Computed values

crystal, system, theory, remark, result
adsorbate-free Pt(111), "one impact of a neutral 6.8 eV Xe atom, approach at 45° from perpendicular, extrapolated incoming path passing two first-layer Pt atoms at 1.61 and 0.84 Å, target temperature 0 K", r2SCAN molecular dynamics, "not checked against measurements; one trajectory, not a mean", final number of broken substrate bonds 0.00
reaction Ir(EtCp)(chd)* → Ir(chd)* + (EtCp)* on Ir(111), "chd: 1,3-cyclohexadiene", rev-vdW-DF2, DFT didn't follow the whole path; the saddle is mainly another motion than the bond's breaking, "length of the breaking Ir-C bond in the transition state 2.13 angstrom; imaginary frequency of the transition state (magnitude, rigid slab) 33 1/cm; net atomic Bader charges summed over the adsorbate in the transition state 0.13 e; ZPE(TS) − ZPE(reactant state) -0.13 eV"
the reaction NH2NH* → NHNH* + H* on Mo(321), -, harmonic transition-state theory on r2SCAN+rVV10//rev-vdW-DF2, the same calculation in rev-vdW-DF2 missed its lab check on barriers, log10 of the forward rate coefficient in s⁻¹ at 200 °C 6.5; log10 of the forward rate coefficient in s⁻¹ at 300 °C 7.7; log10 of the forward rate coefficient in s⁻¹ at 400 °C 8.6; log10 of the reverse reaction rate per site in s⁻¹ at unit coverages and 300 °C -1.3
F interstitial in amorphous In-Ga-Zn-O (In:Ga:Zn = 4:2:3), "fluoride site at q = -1, bond lengths F–Zn 2.00 Å, F–In 2.24 and 2.25 Å, Fermi level at the CBM, relative to ½F2", HSE06, a learned potential made the glass; not checked against measurements; one site in one model, formation energy in charge state -1 -2.80 eV
Na2Si2O5 in non-crystalline form, "reaction Na-O + H2O → Na-OH + H-O of one molecule with one Na-O bond, at a representative 2.2 Å Na–O bond, with the attacked Na coordinated by 6 O, and the leaving O by 1 Si and 3 Na at 93°, 103° and 124° to that bond", PBE0-D3(BJ) on r2SCAN+rVV10 geometries, the same calculation in r2SCAN+rVV10 missed its lab check on reaction energies; a learned potential made the glass; other bonds change too; the search is unsure in glasses with a metal; the attacked bond doesn't fully break, "ΔE_rxn (vs. free molecule + empty glass, negative = favourable) 0.12 eV"
wurtzite Al0.75Sc0.25N with B on 8.33% of the cation sites, "(0001) film at 0% biaxial strain, one quasi-random Al32Sc12B4N48 cell", LDA, the same calculation in r2SCAN+rVV10 missed its lab check, "ε∞,⊥ 5.30; ε∞ parallel to c 5.52"
amorphous TiO2 with 4.1 OH per nm², "full inhibitor layer of (dimethylamino)trimethylsilane (bound by SiMe3(NMe2) + H* → SiC3H9* + C2H7N), 1.46 nm² cell, 3.4 molecules per nm²", r2SCAN+rVV10, one patch of a glass that a learned potential made, "⟨d(Si–O)⟩ for bonds to the surface 1.67 angstrom; average Bader charge on each molecule's largest adsorbed fragment 0.86 e; shift in the slab cell's dipole moment on inhibitor coverage, relative to the uninhibited surface (positive end towards vacuum counted as positive) 0.77 e Å"
"elementary step cyclo[CH(SiCl)CHCHCHCH]* → C5H5* + SiCl* on C49-TiSi2(021) (Si termination, cell axes a < c < b)", -, harmonic transition-state theory on r2SCAN+rVV10//rev-vdW-DF2, the same calculation in rev-vdW-DF2 missed its lab check on barriers, log10 of the forward rate coefficient in s⁻¹ at 200 °C 6.0; log10 of the forward rate coefficient in s⁻¹ at 300 °C 7.5; log10 of the forward rate coefficient in s⁻¹ at 400 °C 8.5; log10 of the reverse reaction rate per site in s⁻¹ at unit coverages and 300 °C 6.5
"MoS2 (3 ML, layer sequence AbA BcB AbA)", "stacking written from the bottom layer up, anion sites capitalized", optB86b-vdW, not checked against measurements, a (constrained to the monolayer lattice constant aML) 3.161 angstrom; interlayer binding energy per van der Waals gap 25.18 meV/Å²; change in electrostatic potential from the bottom vacuum to the top vacuum 0.0 mV; out-of-plane 2D polarization (positive upward) 0.000 pC/m
the reaction CH3N* → CH3* + N* on Cu(111), -, harmonic transition-state theory on rev-vdW-DF2, this method missed its lab check on barriers, log10 of the forward rate coefficient in s⁻¹ at 200 °C -8.8; log10 of the forward rate coefficient in s⁻¹ at 300 °C -4.9; log10 of the forward rate coefficient in s⁻¹ at 400 °C -2.2; log10 of the reverse reaction rate per site in s⁻¹ at unit coverages and 300 °C 6.6
Co_4 cluster on Ru(0001) with a 1/4 ML (2×2) O overlayer in hcp hollow sites, -, r2SCAN+rVV10, "the slab's magnetism may be an artefact; this method missed its lab check; reactions weren't searched for, so a lower one may exist", relative energy of the surface-bond-cleaving geometry versus the lowest-lying intact geometry -0.65 eV
SiH2CH3 adsorbed on Si-terminated NbSi2(10-12), -, r2SCAN+rVV10//rev-vdW-DF2, the same calculation in rev-vdW-DF2 missed its lab check, "formation energy taking CH4(g), SiH4(g) and H2(g) as reference states -0.88 eV"